Simulation summary

Compound & Space group & Case & Theory & Result \\
\hline
GaTe & - & sheet, +3% uniaxial strain in its plane, at right angles to a shortest lattice vector & r2SCAN meta-GGA & computed minimum direct band gap 1.986 eV \\
ordered Cd$_{0.5}$Hg$_{0.5}$Se & P$\bar{4}$m2, tetragonal & - & CHGNet 0.3.0 (machine-learned potential) & mean atomic volume 30.3 Å³ per atom \\